Relaxed structures from a DFT study of these cases:
- an O vacancy with 2 N in place of 2 O beside it near the interface of amorphous Al2O3 on amorphous InGaZnO4
- an O vacancy near the interface of amorphous Al2O3 on amorphous InGaZnO4

They can include metastable forms and reference structures, such as a clean host or a free molecule. Learned potentials proposed many of the starting structures, and made any amorphous part.

A periodic cell (Al52Ga20In20N2O155Zn20, charge +5, net moment 1 μB), relaxed in r2SCAN:
269
Lattice="11 0 0 0 11 0 0 0 25.6374" pbc="T T T"
In 2.476 3.737 0.148
Ga 8.362 3.719 0.167
O 7.456 9.415 0.202
O 0.352 9.939 0.174
Zn 3.512 0.511 0.631
O 5.61 7.058 0.627
Zn 6.929 0.25 0.838
In 9.381 9.145 0.874
Ga 5.602 5.125 1.009
O 9.039 5.317 1.021
In 3.55 7.497 1.031
O 5.624 3.109 1.199
O 3.682 5.259 1.215
In 10.94 6.205 1.235
O 1.402 7.738 1.283
Zn 10.991 3.034 1.517
O 0.34 1.063 1.552
O 2.914 2.154 1.563
O 9.083 2.708 1.581
O 3.321 9.877 1.666
Zn 1.413 9.691 1.849
O 8.669 10.685 2.124
O 0.999 4.653 2.49
O 9.582 7.666 2.479
O 5.792 0.513 2.667
O 6.397 5.406 2.664
Zn 8.277 6.017 2.717
Ga 10.208 0.523 2.833
Ga 5.337 2.393 2.841
Zn 3.073 4.747 2.947
O 4.03 7.66 3.061
Ga 2.397 1.897 3.308
Zn 8.469 2.893 3.351
O 0.252 9.988 3.442
In 4.34 9.816 3.514
O 3.812 3.09 3.818
In 7.428 10.78 3.925
O 0.762 2.364 3.994
O 6.684 2.857 4.041
O 9.517 4.477 4.022
Ga 10.222 8.467 4.035
In 5.479 6.538 4.125
O 9.185 1.154 4.207
Ga 0.331 4.167 4.174
Zn 2.412 7.318 4.18
O 2.994 0.416 4.266
O 6.157 9.158 4.401
O 3.455 5.636 4.655
O 7.723 6.534 4.692
O 0.525 7.337 4.677
Zn 1.553 10.239 4.982
O 3.025 8.942 5.126
O 8.964 9.396 5.1
Ga 6.453 2.516 5.842
O 1.011 4.66 5.838
In 8.539 4.856 5.773
O 7.131 0.729 5.874
In 7.385 8.167 5.943
In 3.236 3.933 5.951
In 9.489 0.418 6.207
Zn 3.479 0.852 6.233
O 5.46 6.97 6.242
O 4.74 2.328 6.417
Zn 0.936 6.519 6.418
O 0.43 10.539 6.494
O 2.227 2.247 6.712
Zn 0.484 2.623 6.665
O 9.674 2.586 6.65
N 7.126 3.946 6.925
In 3.986 8.345 6.888
O 4.432 10.45 7.185
Zn 5.778 5.347 7.412
N 9.074 6.415 7.377
O 1.856 7.832 7.527
O 10.252 6.689 7.645
O 4.084 4.478 7.798
O 7.082 8.902 7.813
In 6.525 10.932 7.764
Ga 0.86 9.434 7.907
O 8.608 0.436 8.109
In 8.271 2.601 8.351
Ga 4.533 2.754 8.458
O 6.236 1.927 8.655
O 10.334 9.246 8.892
O 4.299 8.428 8.975
Ga 3.988 10.383 9.101
O 3.601 1.282 9.172
O 2.096 10.028 9.18
Zn 8.183 5.674 9.341
O 6.238 6.079 9.264
O 0.001 1.543 9.417
O 9.217 4.125 9.388
Zn 2.432 7.758 9.555
In 6.42 8.298 9.736
Zn 1.776 0.908 9.755
O 5.788 10.443 9.815
In 9.629 0.03 9.95
In 0.069 3.538 10.047
O 1.898 4.298 10.217
O 4.665 3.54 10.316
Ga 10.189 8.061 10.33
O 8.46 7.272 10.378
Zn 6.202 1.325 10.538
O 8.197 1.514 10.507
Ga 4.98 5.343 10.47
O 0.775 7.169 10.531
O 3.529 6.554 10.694
Ga 3.054 3.148 11.239
O 9.863 9.538 11.446
O 2.071 1.632 11.559
In 1.78 5.82 11.863
O 3.48 9.385 11.854
Ga 4.398 7.629 12.021
O 6.028 8.592 11.969
In 8.902 2.568 12.094
O 10.719 3.593 12.085
O 5.648 6.023 12.098
O 5.296 1.305 12.212
Zn 7.753 6.346 12.165
Zn 5.065 10.408 12.409
O 8.101 4.505 12.472
O 3.055 4.315 12.634
O 10.161 1.022 12.928
Ga 1.004 1.33 13.038
Ga 9.876 9.064 13.216
O 8.406 7.813 13.325
Ga 2.304 9.146 13.273
O 3.232 7.249 13.396
Zn 4.548 5.003 13.522
O 0.597 8.283 13.46
O 0.579 5.611 13.6
Ga 5.928 2.042 13.737
Al 10.957 4.003 13.805
Ga 6.791 8.514 13.841
O 7.809 2.163 13.894
O 1.622 10.814 13.851
O 5.928 3.827 14.109
O 6.295 10.259 14.079
Al 7.757 4.106 14.169
O 1.009 2.68 14.286
Al 0.646 6.975 14.683
O 9.499 3.9 14.846
O 9.541 9.918 14.77
In 9.37 1.002 14.943
O 3.166 9.223 15.009
O 7.484 5.626 15.095
O 5.77 7.657 15.222
Al 3.678 7.522 15.309
O 5.314 1.461 15.393
O 4.189 5.739 15.382
Al 2.024 10.458 15.597
O 2.019 6.762 15.708
O 10.276 7.22 15.725
Al 6.2 10.959 15.701
O 3.093 3.433 15.831
Al 5.864 5.751 15.924
Al 1.424 2.558 16.069
Al 2.512 5.071 16.124
Al 8.693 6.501 16.086
O 7.828 0.31 16.278
O 2.27 1.024 16.261
Al 9.903 8.959 16.259
O 0.594 9.645 16.34
Al 4.627 2.808 16.407
O 0.723 4.288 16.424
O 8.223 8.231 16.392
O 10.582 1.905 16.457
Al 9.888 3.615 16.695
O 5.777 4.134 16.822
O 5.575 9.773 16.823
Al 6.566 8.256 16.964
O 8.114 2.807 17.224
O 8.951 5.158 17.244
O 3.975 7.715 17.267
O 6.653 6.435 17.433
Al 7.323 4.305 17.651
O 2.798 10.2 17.682
Al 7.915 1.169 17.81
O 4.325 1.953 17.9
O 2.608 5.248 17.888
Al 4.246 9.336 17.872
Al 1.085 9.593 18.037
Al 2.684 1.071 18.107
O 1.559 2.521 18.095
Al 2.792 6.912 18.32
O 10.158 9.058 18.382
Al 1.16 4.294 18.485
O 10.307 3.485 18.562
O 1.388 7.947 18.568
O 6.51 0.546 18.689
Al 10.918 1.774 18.686
O 6.817 8.535 18.747
O 0.871 0.152 18.849
O 9.35 0.791 18.757
O 0.136 5.712 19.006
Al 7.241 6.816 19.173
Al 10.709 7.417 19.173
Al 9.458 4.995 19.299
Al 5.123 1.519 19.43
O 7.504 4.721 19.364
O 8.986 6.828 19.416
Al 9.501 10.251 19.599
O 4.603 9.347 19.655
Al 6.43 9.979 19.813
O 3.4 0.884 19.858
O 3.541 6.762 19.906
O 1.897 4.193 20.251
O 5.973 2.808 20.423
O 6.008 6.4 20.386
O 0.435 1.856 20.492
O 8.046 10.162 20.546
Al 0.985 0.143 20.708
Al 6.153 4.631 20.754
Al 4.881 7.759 20.756
O 5.607 0.338 20.916
Al 2.988 5.42 20.887
O 2.152 9.758 20.854
Al 3.824 10.501 20.936
O 0.155 7.465 20.974
O 10.514 10.174 21.018
O 9.702 4.643 21.072
Al 1.36 2.975 21.42
O 6.215 8.773 21.498
O 4.379 4.55 21.578
Al 6.538 1.661 21.729
Al 0.078 5.639 21.81
Al 1.776 8.225 21.787
O 1.799 6.323 21.913
O 3.637 8.157 22.04
Al 7.646 9.516 22.14
O 8.219 2.123 22.228
Al 8.725 3.864 22.343
O 7.154 4.724 22.299
O 2.752 2.36 22.392
O 0.986 0.383 22.535
O 0.645 4.026 22.621
Al 4.186 3.289 22.814
Al 10.636 10.141 22.834
O 3.906 10.863 22.776
O 9.111 8.954 22.974
O 5.624 2.282 23.116
Al 2.487 0.802 23.24
O 7.093 10.97 23.151
O 10.18 5.974 23.287
O 0.817 8.802 23.256
O 5.048 6.34 23.633
Al 6.596 5.641 23.719
Al 4.152 7.799 23.654
Al 8.386 1.206 23.79
Al 9.337 7.38 23.814
Al 5.369 10.722 23.792
O 9.935 0.399 24.14
O 9.245 3.691 24.092
Al 10.963 4.253 24.218
O 7.627 7.034 24.218
O 5.327 9.016 24.268
O 4.091 3.427 24.579
O 2.794 7.952 24.765
O 2.139 0.679 24.915
Al 5.705 2.551 25.045
Al 1.048 8.394 25.011
O 6.664 4.471 25.111
O 7.5 1.887 25.186
O 0.489 2.727 25.217
Al 6.527 8.092 25.196
O 5.216 0.713 25.285
O 0.993 5.201 25.325
O 10.303 7.689 25.273
Al 0.4 0.814 25.357

A periodic cell (Al52Ga20In20N2O155Zn20, charge +6), relaxed in r2SCAN:
269
Lattice="11 0 0 0 11 0 0 0 25.6374" pbc="T T T"
Ga 8.365 3.806 0.104
In 2.5 3.726 0.16
O 7.462 9.4 0.205
O 0.469 9.93 0.243
Zn 3.551 0.388 0.584
O 5.651 7.015 0.638
Zn 6.928 0.253 0.746
In 9.405 9.254 0.877
Ga 5.594 5.078 0.98
O 9.104 5.418 0.971
O 5.646 3.111 1.123
In 3.617 7.497 1.122
O 3.685 5.228 1.3
In 0.029 6.252 1.335
O 0.329 1.144 1.53
O 9.025 2.818 1.54
Zn 10.927 3.108 1.457
O 3.152 2.046 1.658
O 3.319 9.79 1.655
Zn 1.429 9.564 1.925
O 1.617 7.522 2.034
O 8.702 10.814 2.107
O 9.617 7.754 2.445
O 5.654 0.492 2.474
Zn 8.197 6.197 2.493
Ga 5.046 2.335 2.646
O 0.941 4.502 2.585
O 6.459 5.258 2.636
Ga 10.262 0.646 2.905
Zn 2.92 4.763 3.015
O 4.331 7.716 3.104
Zn 8.274 3.119 3.224
Ga 2.361 1.829 3.327
In 4.378 9.824 3.493
O 0.266 10.053 3.474
In 7.315 0.263 3.804
O 6.538 2.608 3.891
O 3.676 3.113 3.894
O 0.7 2.114 4.01
Zn 2.352 7.361 3.973
Ga 10.262 8.499 4.026
O 9.514 4.355 4.118
In 5.448 6.308 4.117
O 9.159 1.244 4.242
O 3.052 0.393 4.298
Ga 0.286 3.903 4.289
O 7.691 6.663 4.45
O 6.194 9.651 4.538
O 3.467 5.69 4.692
O 0.506 7.414 4.766
Zn 1.567 10.243 5.002
O 3.003 8.9 5.082
O 9.06 9.357 5.177
In 7.32 8.327 5.62
Ga 6.431 2.675 5.746
In 8.539 5.189 5.672
O 1.101 4.613 5.778
O 7.202 0.958 5.939
In 3.146 3.909 6.012
In 9.377 0.271 6.191
Zn 3.555 0.837 6.212
O 5.629 7.086 6.237
Zn 0.955 6.441 6.363
O 4.794 2.328 6.468
O 0.526 10.643 6.593
N 7.184 4.11 6.766
In 3.962 8.257 6.81
O 2.306 2.159 6.878
O 9.894 6.332 6.99
O 9.759 2.153 7.06
O 4.524 10.37 7.138
Zn 0.587 1.821 7.351
Zn 5.863 5.42 7.547
O 1.894 7.733 7.52
O 8.164 7.382 7.614
In 6.447 0.141 7.689
O 4.151 4.5 7.787
N 9.315 7.021 7.903
Ga 0.965 9.375 7.871
O 8.415 10.59 7.98
In 8.233 2.868 8.276
Ga 4.513 2.752 8.485
O 6.311 2.042 8.697
O 4.53 8.311 8.89
O 10.494 9.154 8.891
Ga 4.143 10.227 9.067
O 3.779 1.132 9.218
O 2.258 9.86 9.157
O 0.191 1.36 9.371
O 9.29 4.209 9.417
O 6.314 5.944 9.462
Zn 2.42 7.695 9.53
O 6.002 10.324 9.686
In 9.594 10.921 9.732
Zn 1.965 0.673 9.909
In 6.518 8.176 9.973
In 0.063 3.391 10.086
O 1.854 4.246 10.217
O 8.318 1.512 10.33
O 4.591 3.525 10.335
Zn 8.132 5.363 10.386
Ga 10.17 8.016 10.354
Zn 6.3 1.233 10.514
Ga 4.919 5.321 10.538
O 0.749 7.12 10.507
O 8.428 7.297 10.504
O 3.499 6.565 10.692
Ga 3 3.141 11.267
O 9.827 9.565 11.374
O 2.078 1.587 11.584
In 1.705 5.809 11.85
O 3.405 9.401 11.842
O 5.934 8.624 12.049
O 5.317 1.271 12.134
In 8.946 2.412 12.079
O 10.692 3.506 12.134
Ga 4.313 7.639 12.063
O 5.536 6.041 12.198
O 8.037 4.531 12.283
Zn 4.907 10.437 12.49
O 2.971 4.317 12.646
Zn 7.486 6.386 12.703
O 10.135 0.883 12.944
Ga 0.967 1.26 13.035
Ga 9.841 9.216 13.183
Ga 2.234 9.122 13.289
O 3.097 7.263 13.375
O 8.329 7.979 13.371
O 0.505 8.319 13.419
O 0.447 5.634 13.524
Zn 4.437 4.949 13.593
Ga 5.882 2 13.698
O 7.764 2.122 13.784
Al 10.99 3.995 13.931
Ga 6.733 8.674 13.918
O 1.628 10.796 13.873
O 5.917 3.806 13.975
Al 7.721 4.057 14.057
O 6.176 10.386 14.11
O 1.007 2.596 14.245
Al 0.553 6.989 14.627
O 9.399 3.804 14.758
O 9.519 9.97 14.794
O 7.449 5.696 14.887
In 9.333 1.034 14.983
O 3.166 9.232 14.998
O 5.736 7.709 15.222
Al 3.602 7.537 15.34
O 5.254 1.534 15.383
O 4.154 5.781 15.365
O 1.941 6.784 15.646
Al 2.038 10.462 15.638
O 10.206 7.247 15.687
Al 6.111 0.036 15.763
O 3.063 3.487 15.793
Al 5.845 5.817 15.866
Al 1.412 2.574 16.026
O 0.624 4.311 16.035
Al 8.608 6.564 16.047
Al 2.386 5.096 16.081
O 7.761 0.359 16.273
O 2.267 1.056 16.256
Al 9.893 8.979 16.262
O 0.585 9.653 16.336
Al 4.583 2.872 16.413
O 8.182 8.308 16.363
O 10.566 1.937 16.464
Al 9.851 3.651 16.647
O 5.789 4.184 16.727
O 5.512 9.797 16.833
Al 6.542 8.312 16.964
O 8.886 5.162 17.098
O 8.088 2.814 17.215
O 6.685 6.473 17.345
O 3.915 7.703 17.276
Al 7.314 4.318 17.617
O 2.774 10.217 17.645
Al 7.877 1.192 17.82
O 2.486 5.264 17.837
O 4.299 2.021 17.908
Al 4.196 9.324 17.89
O 1.536 2.625 18.026
Al 1.053 9.619 18.047
Al 2.646 1.112 18.1
Al 2.738 6.904 18.357
O 10.153 9.107 18.387
O 10.294 3.551 18.506
Al 10.889 1.828 18.622
O 1.373 7.981 18.579
O 6.468 0.557 18.675
O 9.329 0.831 18.737
Al 1.17 4.322 18.659
O 6.771 8.546 18.737
O 0.885 0.237 18.787
O 0.123 5.739 18.982
Al 7.228 6.83 19.142
O 7.495 4.753 19.322
Al 9.462 5.046 19.319
O 8.961 6.845 19.334
Al 10.704 7.446 19.259
Al 5.096 1.541 19.436
Al 9.477 10.293 19.583
O 4.577 9.355 19.663
O 3.378 0.896 19.845
Al 6.398 9.993 19.819
O 3.501 6.77 19.939
O 1.942 4.243 20.315
O 0.458 1.952 20.425
O 5.983 2.829 20.402
O 5.99 6.422 20.353
O 8.025 10.16 20.52
Al 0.99 0.23 20.662
Al 6.157 4.655 20.743
Al 4.866 7.778 20.777
O 2.097 9.787 20.796
O 5.596 0.362 20.914
Al 3.772 10.49 20.932
Al 2.994 5.48 21.029
O 0.114 7.497 20.988
O 10.479 10.345 20.991
O 9.719 4.726 21.085
Al 1.343 3.018 21.461
O 6.211 8.788 21.512
O 4.428 4.589 21.602
Al 6.55 1.688 21.709
Al 1.709 8.181 21.67
Al 0.14 5.798 21.814
O 3.62 8.244 22.041
O 1.901 6.335 22.107
Al 7.668 9.515 22.124
O 8.238 2.146 22.229
Al 8.762 3.9 22.335
O 7.176 4.759 22.279
O 2.767 2.416 22.394
O 0.992 0.497 22.495
O 0.626 4.074 22.631
Al 4.204 3.326 22.813
Al 10.642 10.234 22.765
O 3.886 10.888 22.756
O 9.142 9.005 22.984
O 5.637 2.315 23.094
O 7.106 10.964 23.14
Al 2.497 0.859 23.226
O 0.845 8.93 23.158
O 10.255 6.039 23.349
Al 6.598 5.689 23.682
O 5.047 6.406 23.651
Al 4.053 7.812 23.673
Al 5.363 10.702 23.739
Al 8.403 1.205 23.776
Al 9.373 7.433 23.842
O 9.281 3.755 24.087
O 9.972 0.415 24.171
Al 10.985 4.396 24.216
O 7.647 7.075 24.195
O 5.253 9.022 24.314
O 4.109 3.459 24.58
Al 1.028 8.537 24.826
O 2.164 0.72 24.912
O 2.71 7.942 24.895
Al 5.721 2.536 24.991
O 7.508 1.893 25.146
O 6.688 4.519 25.073
O 5.214 0.711 25.216
O 0.552 2.79 25.209
Al 6.506 8.09 25.177
O 10.411 7.761 25.301
Al 0.435 0.87 25.369
O 1.026 5.244 25.421

A periodic cell (Al52Ga20In20N2O155Zn20, charge +5, net moment 1 μB), relaxed in r2SCAN:
269
Lattice="11 0 0 0 11 0 0 0 25.6374" pbc="T T T"
In 2.495 3.721 0.114
Ga 8.4 3.726 0.083
O 7.438 9.376 0.155
O 0.381 9.94 0.254
Zn 3.503 0.489 0.635
O 5.677 7.048 0.698
Zn 6.913 0.198 0.799
O 9.21 5.307 0.899
In 9.337 9.107 0.869
In 3.595 7.484 1.02
Ga 5.669 5.137 1.074
O 5.684 3.146 1.235
In 0.072 6.256 1.156
O 3.74 5.253 1.264
Zn 10.909 3.115 1.4
O 0.327 1.161 1.568
O 2.95 2.15 1.593
O 9.027 2.747 1.552
O 3.312 9.863 1.661
O 1.556 7.576 1.855
Zn 1.422 9.604 1.901
O 8.637 10.707 2.068
O 0.958 4.628 2.433
O 9.493 7.646 2.493
O 5.739 0.474 2.645
Zn 8.436 5.874 2.586
Ga 10.172 0.533 2.79
Ga 5.282 2.345 2.818
O 6.538 5.484 2.793
Zn 2.973 4.704 2.919
O 4.09 7.694 3.029
Ga 2.349 1.904 3.326
Zn 8.391 2.933 3.316
O 0.198 10.008 3.416
In 4.342 9.826 3.509
O 3.806 3.098 3.811
Zn 2.262 7.398 3.867
In 7.42 10.851 3.899
O 6.637 2.754 4.017
O 9.345 4.547 3.967
Ga 10.15 8.48 4.04
Ga 0.194 4.255 4.075
In 5.283 6.454 4.095
O 9.197 1.21 4.177
O 0.808 2.491 4.152
O 2.946 0.416 4.273
O 6.191 9.171 4.358
O 3.294 5.627 4.642
O 0.503 7.438 4.646
O 8.906 9.492 5.035
Zn 1.532 10.174 4.971
O 3.019 8.889 5.056
Ga 6.57 2.512 5.844
O 8.841 6.785 5.821
O 7.185 0.698 5.89
In 3.48 3.898 5.896
O 0.372 4.766 5.863
In 7.325 8.291 5.929
In 9.129 4.543 6.13
O 5.595 6.907 6.117
In 9.473 0.384 6.212
Zn 3.507 0.858 6.243
O 4.851 2.279 6.399
Zn 0.581 2.591 6.419
Zn 0.733 6.641 6.386
O 0.43 10.534 6.489
O 2.335 2.361 6.669
O 9.774 2.494 6.717
In 3.947 8.275 6.816
N 7.317 3.894 6.901
N 9.67 7.084 6.944
O 4.436 10.392 7.118
Zn 6.005 5.281 7.413
O 1.799 7.803 7.501
O 4.251 4.477 7.749
O 9.559 6.079 7.791
O 7.066 8.892 7.835
In 6.509 10.923 7.784
Ga 0.827 9.412 7.909
O 8.605 0.39 8.136
In 8.271 2.51 8.464
Ga 4.552 2.738 8.481
O 6.229 1.889 8.7
O 4.29 8.348 8.877
O 10.324 9.213 8.911
Ga 3.97 10.322 9.04
O 3.578 1.236 9.052
O 2.098 9.983 9.156
O 6.293 6.037 9.265
O 10.986 1.475 9.473
Zn 8.274 5.628 9.458
Zn 2.419 7.694 9.514
O 9.19 3.997 9.551
Zn 1.783 0.868 9.729
In 6.418 8.254 9.746
O 5.733 10.392 9.8
In 9.616 10.985 10.008
In 0.093 3.457 10.127
O 1.907 4.262 10.207
O 4.641 3.52 10.307
Ga 10.185 8.025 10.349
Ga 4.989 5.324 10.448
O 8.444 7.271 10.423
O 0.767 7.126 10.499
Zn 6.187 1.248 10.583
O 8.163 1.447 10.56
O 3.525 6.522 10.666
Ga 3.047 3.124 11.265
O 2.076 1.59 11.524
O 9.858 9.494 11.463
In 1.749 5.783 11.85
O 3.445 9.348 11.825
Ga 4.373 7.601 12.004
O 5.998 8.579 11.963
In 8.921 2.587 12.094
O 5.626 6.006 12.086
O 5.205 1.288 12.21
O 10.764 3.547 12.174
Zn 7.738 6.347 12.212
O 8.059 4.496 12.446
Zn 4.985 10.388 12.434
O 3.023 4.29 12.653
O 10.117 0.952 12.884
Ga 0.961 1.261 12.973
Ga 9.852 9.079 13.244
Ga 2.278 9.103 13.257
O 3.207 7.226 13.375
O 8.374 7.83 13.353
O 0.562 8.275 13.441
Zn 4.519 5 13.52
O 0.519 5.617 13.544
Ga 5.879 2.021 13.726
O 7.752 2.122 13.836
Ga 6.748 8.515 13.841
O 1.604 10.769 13.819
Al 0.039 3.983 13.978
O 5.892 3.809 14.096
Al 7.716 4.079 14.14
O 6.236 10.254 14.078
O 1.021 2.536 14.254
Al 0.601 6.96 14.649
O 9.429 3.786 14.805
O 9.532 9.939 14.797
In 9.338 1.028 14.925
O 3.157 9.207 14.994
O 7.459 5.614 15.064
O 5.745 7.646 15.224
Al 3.641 7.503 15.309
O 5.275 1.456 15.394
O 4.155 5.727 15.378
Al 1.998 10.433 15.571
O 1.983 6.763 15.662
O 10.243 7.225 15.698
Al 6.159 10.956 15.703
O 3.079 3.432 15.829
Al 5.837 5.74 15.904
Al 1.438 2.531 16.023
O 0.649 4.284 15.978
Al 2.416 5.056 16.069
Al 8.658 6.516 16.059
O 7.786 0.336 16.264
O 2.26 0.99 16.258
Al 9.893 8.956 16.274
O 0.591 9.615 16.342
Al 4.604 2.804 16.416
O 8.202 8.244 16.391
O 10.573 1.908 16.489
Al 9.874 3.636 16.638
O 5.764 4.127 16.813
O 5.548 9.758 16.827
Al 6.549 8.25 16.959
O 8.115 2.824 17.229
O 8.953 5.164 17.184
O 3.928 7.681 17.27
O 6.645 6.422 17.411
Al 7.321 4.326 17.625
O 2.781 10.173 17.707
Al 7.878 1.189 17.796
O 2.392 5.254 17.837
O 4.292 1.946 17.911
Al 4.22 9.301 17.87
O 1.559 2.584 18.011
Al 1.063 9.578 18.048
Al 2.646 1.057 18.096
Al 2.747 6.88 18.335
O 10.153 9.095 18.406
O 10.373 3.583 18.493
Al 10.899 1.803 18.561
O 1.336 7.906 18.572
O 6.483 0.558 18.691
O 9.324 0.84 18.736
O 6.792 8.521 18.746
O 0.874 0.206 18.77
Al 1.219 4.247 18.754
Al 7.243 6.802 19.149
O 7.487 4.715 19.346
Al 9.451 4.986 19.342
O 8.996 6.789 19.292
Al 10.697 7.442 19.316
Al 5.08 1.519 19.445
O 0.22 5.657 19.468
Al 9.476 10.304 19.581
O 4.593 9.339 19.655
Al 6.407 9.984 19.799
O 3.354 0.88 19.882
O 3.571 6.716 19.887
O 2.16 4.089 20.295
O 0.486 1.96 20.38
O 5.93 2.816 20.445
O 6.039 6.412 20.402
O 8.024 10.15 20.524
Al 1.001 0.237 20.632
Al 4.885 7.762 20.748
Al 6.158 4.642 20.767
O 2.086 9.771 20.791
O 5.585 0.334 20.919
Al 3.772 10.457 20.937
Al 3.028 5.455 21
O 0.007 7.636 21.038
O 10.468 10.402 20.988
O 9.586 4.668 21.101
Al 1.414 2.962 21.446
O 6.206 8.771 21.528
Al 0.091 5.782 21.612
Al 6.52 1.657 21.721
O 4.457 4.629 21.695
Al 1.657 8.188 21.662
O 1.847 6.34 21.946
O 3.615 8.214 22.003
Al 7.652 9.515 22.126
O 8.204 2.102 22.232
Al 8.703 3.844 22.346
O 7.123 4.702 22.338
O 1 0.529 22.466
O 2.794 2.407 22.47
O 0.627 4.065 22.512
Al 10.635 10.266 22.746
Al 4.238 3.311 22.846
O 3.883 10.863 22.777
O 9.136 9.022 22.975
O 5.628 2.241 23.142
Al 2.493 0.831 23.236
O 10.287 6.034 23.248
O 0.845 8.979 23.163
O 7.089 10.948 23.166
Al 4.067 7.879 23.641
Al 6.606 5.674 23.722
Al 9.397 7.419 23.75
Al 8.38 1.175 23.778
O 5.106 6.504 23.761
Al 5.354 10.754 23.786
O 9.292 3.746 24.056
Al 10.997 4.423 24.089
O 9.966 0.432 24.151
O 7.684 7.053 24.187
O 5.235 9.068 24.336
O 4.163 3.474 24.615
O 2.702 7.988 24.835
Al 1.019 8.591 24.828
O 2.13 0.657 24.912
Al 5.736 2.557 25.066
O 6.706 4.52 25.14
Al 6.479 8.055 25.128
O 7.515 1.899 25.159
O 0.533 2.779 25.178
O 10.413 7.737 25.244
O 5.219 0.734 25.308
O 1.097 5.242 25.267
Al 0.408 0.871 25.371
